First-principles data

| formula | space group | system | method | remark | result |
|---|---|---|---|---|---|
| HZO (HfZrO4) | #7 | (Si_{Hf} + Sr_{Hf}) complex, polar orthorhombic phase, Hf and Zr in alternate (001) planes, charge -1, spin 1/2, about C1 symmetry | r2SCAN on HSE06 geometries | this charge is never the stable one | integrated spin density summed over all Hf sites -0.01 electrons; integrated spin density summed over all O sites 1.01 electrons; integrated spin density summed over all Si sites 0.00 electrons; integrated spin density summed over all Sr sites 0.01 electrons; integrated spin density summed over all Zr sites -0.01 electrons |
| SiH2I2 adsorbed on Ni-terminated δ-Ni2Si(100) (axes b < a < c) precovered with 5.7 Cl per nm² | - | 1.05 nm² cell | rev-vdW-DF2 | this method missed its lab check on clean surfaces; an adsorbed state may be short-lived; it may split as it lands | energy of adsorption (negative = exothermic) -1.44 eV |
| beta-Ga2O3 | C2/m | Ti on Ga's site next to a vacancy of O, on the Ga site with 6 O neighbours at a mean 2.00 Å and the O site with 4 Ga neighbours at a mean 2.01 Å, net spin 0 μB at charge +3 and 1 μB at charge +2 | DD-r2SCAN | one charge is never the lowest (negative U); the pair isn't bound at some charges; the host also self-traps holes; such barriers missed their lab check, and real ones can be far lower | classical hole capture barrier at charge +2 from the configuration coordinate diagram 1.23 eV; Marcus barrier for valence-band hole capture by the +2 charge state 1.02 eV |
| iridium oxide (IrO2) | #136 | Mo_{Ir} defect, rich limits set by the pure elements or spontaneous vacancies, ignoring other compounds | RPBE on r2SCAN geometries | not checked against measurements | Mo impurity formation energy in the Ir-rich limit, referenced to bulk Mo -3.17 eV; Mo impurity formation energy in the O-rich limit, referenced to bulk Mo -4.99 eV |
| H2 on Si-terminated CoSi2(111) with 10.8 H atoms per nm² preadsorbed | - | 1.12 nm² cell | rev-vdW-DF2 | - | d(H–H) in the adsorbate 0.75 Å |
| diamond cubic silicon | - | (Se_{Si} + Ni_{i}) complex, net spin 0 μB at charge +2 and 1 μB at charge +1 | DFT-r2SCAN | such values missed their lab check | spectral width of the emission at T = 0 K (e⁻ capture, initial q = +2) 0.07 eV; 0 K emission peak width (FWHM) for capture of a VBM hole by the +1 charge state 0.07 eV |
| zinc blende gallium arsenide | - | (Sn_{Ga} + V_{Ga}) complex, in its lowest form at each charge | DD-r2SCAN | - | min eig(P_ij), elastic dipole tensor, q = -2, E_F − E_VBM = 0 (positive for expansion) -2.7 eV; P_2 (principal elastic dipole components ordered P_1 ≤ P_2 ≤ P_3, positive = expansive), q = -2, E_F = E_VBM -2.0 eV; largest eigenvalue of the defect force-dipole tensor at charge -2, with the Fermi level at the valence band edge (positive when the defect expands the lattice) -1.4 eV |
| Al(CH3)2Cl adsorbed on Al/Sc-terminated Al3Sc(111) precovered with 8.6 CH3 per nm² | - | 1.16 nm² cell | rev-vdW-DF2 | - | net charge of the adsorbed species by Bader analysis -0.03 e; ΔΦ (after minus before adsorption) 0.33 eV; ω_max of the adsorbate (harmonic) 3009 cm^-1 |
| cassiterite (tin dioxide) | - | P_{O} defect, charge +3, P relaxed off the site, like an interstitial beside a vacancy, no free-carrier scattering, 1e20 defects/cm³, 300 K, relaxation-time approximation | PBEsol (partly with r2SCAN force constants) + T-matrix and Boltzmann transport | the same calculation in r2SCAN missed its lab check on dopants that give free carriers; the defect's scattering is probably a little low | vibrational frequency below which modes carry 50% of the phonon heat flux 2.7 THz; phonon MFP Λ at κ_cum/κ_L = 50% 20 nm |
| a-Si3N4 surface model with 4.3 NH2 sites and 4.3 NH sites per nm² | - | etch step (*N)SiF3 + HCl(g) → *NH + SiClF3(g) (HCl breaking the last Si-N back bond; once the site has reacted with 2 HF), at the Si that starts bonded to F at 1.57, F at 1.58, F at 1.59 and N at 1.68 Å, whose 1.68 Å bond breaks, 1.16 nm² cell | rev-vdW-DF2//r2SCAN+rVV10 | r2SCAN+rVV10 missed its lab check on barriers; a higher saddle may lie on the way; its edge-sharing tetrahedra may be unusually reactive; one patch of a glass that a learned potential made; one site of one small amorphous model; the reference surface relaxed to a lower form; the surface is metastable, as it has a lower form | barrier height relative to the separated reactants 2.07 eV; E(TS) − E(adsorbed products) 2.16 eV |
| freestanding anatase (I41/amd) TiO2 (110) slab with 12 cation layers | - | with 1 HF taken up on each face per 25 Å² cell | one-shot HSE06 on r2SCAN+rVV10 orbitals and geometries | not checked against measurements; sensitive to the arrangement of H; one-shot gaps come out too wide in this compound; the k-mesh can miss a band edge | depth of the conduction band minimum below the vacuum level, averaged over both faces 5.54 eV; calculated electronic band gap (counting any surface states) 4.28 eV |
| amorphous Ga-Zn-O with Ga:Zn = 1:1 | - | Ga atom (bonded to 4 O; 3.83 Å from the defect) at an O vacancy (charge +2; the missing O was bonded to 1 Ga and 3 Zn; nearest metals Ga at 2.2 Å, Zn at 2.7 Å, Zn at 2.8 Å, Zn at 2.8 Å and Zn at 3.1 Å) | HSE06 on r2SCAN geometries | such values missed their lab check; a learned potential made the glass; includes a lasting rearrangement of the glass | ⁷¹Ga C_Q 19.6 MHz |
| SiH3SiH2 adsorbed on Si-terminated tetragonal MoSi2(112) precovered with 2.4 (CH3)3CN per nm² | - | 1.65 nm² cell | rev-vdW-DF2 | - | shortest Si(adsorbate)–Si(surface) bond length 2.44 Å; maximum Si-H bond length within the adsorbate 1.51 Å; d(Si–Si) in the adsorbate 2.37 Å |
| amorphous oxide with a metal composition of In:Ga:Zn = 10:1:1 | - | O atom (bonded to 2 In and 1 Ga at 1.91 to 2.25 Å), defect-free, quenched sample 6 | LAK on r2SCAN geometries | such values missed their lab check; a learned potential made the glass | electric quadrupole coupling constant C_Q of the O-17 nucleus 4.48 MHz |
| amorphous oxide with a metal composition of In:Ga:Zn = 1:4:1 | - | O atom (neighbours Ga at 1.85 Å (which has 4 O), Ga at 1.91 Å (4 O), Ga at 2.05 Å (4 O); 2.38 Å from the defect) at an O vacancy holding two H (charge 0; as two H on metals; the missing O was bonded to 3 Ga and 1 Zn; nearest metals Ga at 1.7 Å, Ga at 2.0 Å, Ga at 2.4 Å, Zn at 2.7 Å and Ga at 3.5 Å) | HSE06 ΔSCF on r2SCAN geometries | not checked against measurements; a learned potential made the glass | O 1s core-level binding energy shift relative to the O average in the defect-free film 0.58 eV |
| reaction Ni(dmap)2* → Ni(dmap)* + dmap* on Ni/Si-terminated NiSi(111) precovered with 3.9 CH3 per nm² | - | 1.54 nm² cell, dmap: 1-dimethylamino-2-propoxide | harmonic transition-state theory on RPBE//rev-vdW-DF2 | a bond is so stretched that an adsorbate may be little more than its pieces; the barrier may be far too high, as the path may not begin at the reactant's lowest pose; the saddle has no imaginary mode on a rigid slab; the layer rearranges into a higher form than its reference, and a lower one may exist; DFT didn't follow the whole path; may be too fast, as any rise to the separated fragments isn't counted | log10 of the forward rate constant in s⁻¹ at 200 °C -10.8; log10 of the forward rate constant in s⁻¹ at 300 °C -6.8; log10 of the forward rate constant in s⁻¹ at 400 °C -4.0 |
| Nb_6 on TiN(111):O, with O in all sites of the next N layer | - | lowest form found, unreacted with the surface | DFT-PBEsol | the same calculation in r2SCAN+rVV10 missed its lab check; a larger cell may hold a lower, longer shape; rests on an intact structure that is metastable against reacting with the surface; an idealized termination | energy to split into supported clusters of 3 and 3 atoms 0.50 eV |
| amorphous In-Zn-O with In:Zn = 2:1 | - | In atom (bonded to 5 O and 1 H; to 6 O without the defect; 2.28 Å from the defect) at an O vacancy holding two H (charge 0; as two H on metals; the missing O was bonded to 4 In; nearest metals In at 1.7 Å, In at 2.4 Å, In at 2.4 Å, In at 2.8 Å and Zn at 3.7 Å) | DFT-r2SCAN | such values missed their lab check, which had only other elements; a learned potential made the glass; includes a lasting rearrangement of the glass | C_Q(¹¹⁵In) 258 MHz; asymmetry η_Q of the quadrupole coupling tensor 0.85 |
| Al on Si's site near the interface of nitrided SiO2 on 4H-SiC(11-20) | - | 2.1 Å into the 4H-SiC from interface 1 | DFT-r2SCAN | one site in one model; the same calculation in HSE06 missed its lab check | ε(0/-1) − E_VBM, 4H-SiC 0.08 eV |
| amorphous In-Ga-O with In:Ga = 1:2 | - | O atom (bonded to 2 In and 2 Ga; 3.75 Å from the defect) at an O vacancy holding two H (charge +2; as one H on metal and a hydroxyl; the missing O was bonded to 2 In and 1 Ga; nearest metals Ga at 1.9 Å, In at 2.7 Å, Ga at 3.0 Å, Ga at 3.2 Å and In at 3.4 Å) | DFT-r2SCAN | not checked against measurements; a learned potential made the glass; without the cell's charged background, about 0.2 eV higher per unit of positive charge; with the core hole its sign may differ | O 1s binding energy shift in the initial-state approximation, relative to the O mean in the pristine film -0.17 eV; initial-state oxygen 1s core-electron binding energy minus that of the same atom without the defect 0.19 eV |
| Ga–O scission by 2 HF(aq) in the Ga(OH)2(H2O)-OGa(OH)2(H2O) cluster representing Ga2O3 | - | 3 further explicit waters, etchant at 1 mol/L, its parts already together, a path on which the metal first binds the new group | ωB97M-V/SMD//B3LYP-D4 | this method missed its lab check; includes the metal's uptake of water; the metal may hold too few waters; forms with a further bridge, which can be much lower, were left out | electronic energy of the reactant complex relative to the isolated reactants -122.9 kJ/mol; electronic energy of the first transition state (Ga-F bond formation) relative to the separated reactants -103.9 kJ/mol; relative electronic energy of IM1 with the bond uncleaved and a new non-water group on the metal center (separated reactants as zero) -153.7 kJ/mol; electronic energy of the second transition state (formation of the Ga–F bond) with respect to the isolated reactants -131.4 kJ/mol |
| amorphous oxide with a metal composition of In:Ga:Zn = 5:1:3 | - | Zn atom (bonded to 4 O; 3.11 Å from the defect) at interstitial H (charge -1; as a hydroxyl; nearest metals Zn at 2.5 Å, Zn at 2.8 Å, In at 2.8 Å, In at 2.8 Å and Zn at 2.8 Å) | DFT-r2SCAN | such values missed their lab check; a learned potential made the glass; it may ionize in a larger cell; metals trap two of the electrons, and in HSE06 such forms are almost never as stable as charge +1; includes a lasting rearrangement of the glass; the sign means little, as η is near 1 | C_Q(⁶⁷Zn) -17.5 MHz; asymmetry η_Q of the quadrupole coupling tensor 0.97 |
| F-doped amorphous Ga-Zn-O (one F_O, Ga:Zn = 2:1) | - | at an O site originally bonded to Ga at 1.82 Å, Ga at 1.95 Å, Zn at 1.98 Å | DFT-r2SCAN | a learned potential made the glass; not checked against measurements; one site in one model | Fermi level, counted upwards from the conduction band minimum, at which the ion takes two electrons and parts into a neutral O vacancy and a distant ion (charge +1) 0.42 eV |
| an O vacancy near the interface of Hf0.5Zr0.5O2/SiO2 on Si(001) | - | 1.0 Å into the amorphous SiO2 from interface 4, the lower (001) face of Si against SiO2, at a site bonded to 2 Si | DFT-HSE06 | one site in one model; one charge is only metastable; not converged with the cell's size; this method missed its lab check | ε(+2/0) − E_VBM, Si -0.17 eV; (+2/0) charge transition level below the CBM of Si 1.30 eV; E(+2/0) − E_V, with E_V of amorphous Hf0.5Zr0.5O2 3.11 eV; trap level (+2/0) below E_C of a-Hf0.5Zr0.5O2 2.19 eV; E(+2/0) − E_V, with E_V of amorphous SiO2 3.62 eV; trap level (+2/0) below E_C of a-SiO2 3.86 eV |
| diffusion of the pair of substitutional Si and a vacancy on Ta sites along the Σ7 (21-30) twin boundary in WC-type TaN | - | - | DFT-r2SCAN | not checked against measurements | energy barrier to migration along [0001] 3.77 eV; energy barrier to migration along [4-510] 5.67 eV |
| fully strained Al0.25Ga0.75N epilayer on GaN(0001) | - | N atom (bonded to 4 Ga at 1.91 to 1.99 Å; 2.3 Å from the defect's centre; 3.6 Å into the GaN from the interface at the N face (000-1) of GaN) at interstitial H (charge -1; 2.3 Å into the GaN from the interface at the N face (000-1) of GaN) in a stack | DFT-HSE06 | one small model of the interface; the alloy is an ordered stand-in | N IAO charge (ground state) -0.85 e |
| Al2O3/In0.5Ga0.5As(001) stack (As-terminated substrate) | - | regular As-As bond with added F (charge -1; 0.2 Å into the In0.5Ga0.5As from the interface; nearest its centre are F at 2.2 Å, Ga at 3.1 Å and Al at 3.3 Å) in a stack | PBEsol on HSE06 geometries | atoms' shifts narrowly missed their lab check; one small model of the interface; the alloy is an ordered stand-in; the passivant doesn't stay bonded at the defect | initial-state Ga 2p BE with the defect minus that without it, for one atom 3.1 Å from the defect center -0.29 eV; initial-state Al 2p BE with the defect minus that without it, for one atom 3.3 Å from the defect center -0.53 eV; initial-state O 1s BE with the defect minus that without it, for one atom 3.3 Å from the defect center -0.60 eV; initial-state As 3d BE with the defect minus that without it, for one atom 3.7 Å from the defect center -0.73 eV; initial-state Al 2p BE with the defect minus that without it, for one atom 3.7 Å from the defect center -0.24 eV; initial-state O 1s BE with the defect minus that without it, for one atom 3.7 Å from the defect center -0.55 eV |
| a single Pd adatom at an A step (with a square microfacet) of Co(0001) | - | - | transition-state theory on r2SCAN+rVV10 with RPBE's prefactor | this method missed its lab check on barriers | on-terrace surface-diffusion hopping rate per path at 25 °C 2.9e+09 s⁻¹; on-terrace surface-diffusion hopping rate per path at 100 °C 1.1e+10 s⁻¹; on-terrace surface-diffusion hopping rate per path at 250 °C 4.5e+10 s⁻¹ |
| amorphous In-Ga-Zn oxide (In:Ga:Zn = 3:2:1) | - | O atom (bonded to 1 In, 2 Ga and 1 Zn; 2.64 Å from the defect) at interstitial H (charge -1; as H on metal; nearest metals In at 1.8 Å, Ga at 1.9 Å, Ga at 2.3 Å, In at 2.6 Å and Ga at 3.7 Å) | LAK on r2SCAN geometries | such values missed their lab check; a learned potential made the glass; usually not the lowest form at this charge; includes a lasting rearrangement of the glass; the sign means little, as η is near 1 | electric quadrupole coupling constant C_Q of the O-17 nucleus 3.00 MHz |
| a Si dangling bond (backed by two Si and one O) near the interface of HfO2 on Si(001) | - | 0.4 Å into the Si from interface 1, the upper (001) face of Si against HfO2, total charge 0, reaction: Si-H + HF → Si-F + H2 | r2SCAN + harmonic transition-state theory | one path at one site in one model; only H's modes are counted; no tunnelling; not checked against measurements | KIE (k_H/k_D) of the forward reaction at 125 °C 2.3; KIE (k_H/k_D) of the forward reaction at 400 °C 1.7; factor by which the reverse reaction is faster with hydrogen than with deuterium at 125 °C 1.5; factor by which the reverse reaction is faster with hydrogen than with deuterium at 400 °C 1.7 |
| a-In-Ge-O (In:Ge = 5:1) containing an H_i defect | - | mean over sites | HISS + transition-state theory with r2SCAN prefactors | a learned potential made the glass; not checked against measurements | order of magnitude (log10) of the per-second rate at which the proton moves to another O by its lowest-barrier hop at 100 °C, charge state +1 4.2; order of magnitude (log10) of the per-second rate at which the proton moves to another O by its lowest-barrier hop at 250 °C, charge state +1 6.6 |
| reaction AlH2(dmap)* → AlH(dmap)* + H* on Al/Cu-terminated η2-CuAl(001) (axes b < c < a) | - | dmap: 1-dimethylamino-2-propoxide | harmonic transition-state theory on optB88-vdW//rev-vdW-DF2 | the same calculation in rev-vdW-DF2 missed its lab check on barriers | log10 of the forward rate constant in s⁻¹ at 200 °C 5.7; log10 of the forward rate constant in s⁻¹ at 300 °C 7.1; log10 of the forward rate constant in s⁻¹ at 400 °C 8.1; log10 of the reverse rate constant in s⁻¹ at 300 °C, per site at unit coverages 8.1; log10 of the reaction probability per incident gas molecule at 300 °C 0.0 |